First-principles data

| Formula | Space group | Method | Lowest zone-centre optic mode frequency (negative when imaginary) [cm^-1] |
|---|---|---|---|
| LiGaC (lithium gallium carbide) | #194 | PET-OMAD-S (machine-learned potential) | 74.63 |